At the r2SCAN+rVV10 level, the reaction SiH3Cl(g) → SiH3* + Cl* (dissociative adsorption) at two neighbouring atoms of a step's edge (bare Si and bare Si) on H-covered Si(001)-(2×1) with unrebonded SB step edges, apart from the reacting sites (4.73 nm² cell) shows a Si-Si distance at the transition state (a bond that the reaction forms) of 3.13 Å, a Cl-Si distance at the transition state (a bond that the reaction forms) of 2.28 Å, a Si-Cl distance at the transition state (a bond that the reaction breaks) of 2.26 Å and a lower bound on the transition state's imaginary frequency of 191 cm-1.